First-principles data

At the DFT-HSE06 level, AlTe (Fm-3m) (-1.5% uniaxial strain along [001]) shows a mean atomic volume of 24.3 A^3/atom.

At the DFT-PBEsol level, tetragonal potassium hexafluorotantalate (P42/mcm) (remark: without LO-TO splitting) shows a highest Γ-point phonon frequency of 678 1/cm.